Computed values

the monoclinic Bi$_{2}$CaIn$_{3}$ (110) surface in C2/c (11.2 Å thin film) was studied in r²SCAN+SOC, where its work function equals 4.1 eV.

A sheet of SSeTa was studied in r2SCAN (remark: doubtful), where its work function equals 5.8 eV.

Within HSE06, a (101) film of LaYAu4 (about 10 Å thick, with Ag for the outermost Au) is found to have a work function of 3.9 eV.

the orthorhombic NiPY$_{2}$ (110) surface in Amm2 (8.3 Å thin film) was studied in WC, where its work function equals 3.1 eV.

Within PBEsol, the point defect Pt$_\text{Pd}$ in a sheet of FeO$_{6}$Pd$_{2}$ (1/8 substitution) (remark: doubtful) is found to have a work function of 6.8 eV.

The (010) surface of MgV2Se4 in C2/m (5.1 Å film) was studied in PBEsol, where its work function equals 4.8 eV.

The (001) surface of Ti3Cu2O in P4132 (8.3 Å film) was studied in HSE06, where its work function equals 3.8 eV.

Within WC, the tetragonal MgNiSi (100) surface in P4/nmm (5.8 Å thin film) is found to have a work function of 4.2 eV.

Within r²SCAN+rVV10, As substituting for Te (next to 2 Mn and 1 Ti) in a sheet of Ti2MnTe6 (1 in 18) is found to have a work function of 5.0 eV.

The (001) surface of Nb11W in Immm (14.7 Å film) was studied in r2SCAN, where its work function equals 3.5 eV.

the tetragonal AsCo$_{2}$PSr (100) surface in I4mm (7.6 Å thin film) was studied in r2SCAN (remark: doubtful), where its work function equals 3.9 eV.

the orthorhombic PdSi$_{2}$Zr$_{2}$ (100) surface in Immm (7.6 Å thin film) was studied in r²SCAN+SOC, where its work function equals 3.8 eV.

the hexagonal Be$_{2}$Hf (11-20) surface in P6/mmm (3.8 Å thin film) was studied in SCAN+rVV10, where its work function equals 4.3 eV.

the orthorhombic Mo$_{4}$TaTi (010) surface in Cmmm (19.1 Å thin film) was studied in rev-vdW-DF2, where its work function equals 3.4 eV.

Within SOGGA, the trigonal GeLa$_{3}$S$_{2}$ (11-20) surface in P-3m1 (10.6 Å thin film) is found to have a work function of 2.9 eV.

Within r2SCAN, the (10-10) surface of Pd3AgCu2 in P-3m1 (7.1 Å film) is found to have a work function of 4.8 eV.

the monoclinic C$_{3}$Nb$_{2}$Ti (010) surface in C2/m (4.7 Å thin film) was studied in PBEsol, where its work function equals 3.9 eV.

the monoclinic Ta$_{4}$W$_{3}$ (010) surface in Cm (6.4 Å thin film) was studied in HSE06, where its work function equals 4.1 eV.

Within BEEF-vdW, the monoclinic Ag$_{2}$F$_{8}$Sb (010) surface in C2/m (7.7 Å thin film) is found to have a work function of 7.6 eV.

Within HSEsol, the cubic AlLiMoOs (110) surface in F-43m (10.6 Å thin film) is found to have a work function of 4.2 eV.

A (100) film of La$_{2}$Pd$_{2}$Sn (thickness: approx. 12 Å, indexing: ordered cell) was studied in r2SCAN, where its work function equals 2.5 eV.

Within r2SCAN, the tetragonal Ru$_{5}$Ta$_{4}$Zn (110) surface in P4/mmm (6.7 Å thin film) is found to have a work function of 4.7 eV.

the tetragonal As$_{2}$FeRhSr (100) surface in I-4m2 (6.0 Å thin film) was studied in PBEsol, where its work function equals 3.9 eV.

Within r2SCAN, the tetragonal GaMg$_{2}$PtSr (100) surface in I4mm (4.4 Å thin film) is found to have a work function of 2.8 eV.

Within TM, the (10-10) surface of Mg3Ir2PtIn3 in P-62m (6.6 Å film) is found to have a work function of 4.2 eV.

Within HSE06, the hexagonal Sc$_{3}$Zr (0001) surface in P6$_{3}$/mmc (7.6 Å thin film) is found to have a work function of 3.9 eV.

the orthorhombic Ir$_{2}$MoTi$_{3}$ (100) surface in Cmmm (10.9 Å thin film) was studied in LDA, where its work function equals 4.4 eV.

The (110) surface of CoPtNi2 in P4mm (5.5 Å film) was studied in r2SCAN, where its work function equals 5.0 eV.

Within PBEsol, the (10-10) surface of CaPtAl in P-62m (11.8 Å film) is found to have a work function of 2.7 eV.

Within HISS, the (101) surface of WNi4 in I4/m (11.9 Å film) is found to have a work function of 4.6 eV.

the orthorhombic Al$_{6}$Co$_{5}$Fe (010) surface in Cmmm (6.0 Å thin film) was studied in PBEsol+SOC, where its work function equals 4.9 eV.

Within HISS, the monoclinic CGe$_{2}$La$_{2}$Mn$_{2}$ (010) surface in C2/m (6.1 Å thin film) (remark: doubtful) is found to have a work function of 3.6 eV.